Computed values

DFT-PBEsol run on Ba-Sr-Ca compound BaSr4Ca8 (space group C2/m) finished: lattice constant a = 12.65 Å, unit-cell edge length b = 5.669 Å, unit cell dimension c = 16.46 Å, D_calc = 2.282 g cm⁻³, average nearest-neighbor distance ⟨dNN⟩ = 3.923 Å, ∠(a, c) of the conventional cell = 94.47 °
MACE-MPA-0 (machine-learned potential) run on Rh-Li-Sn compound Rh4LiSn7 (space group Imma), dopants far apart (remark: doubtful: the cell, or its vacuum, may be too small for this result) finished: pairwise interaction energy ΔE_int (positive = repulsive) = 0.188 eV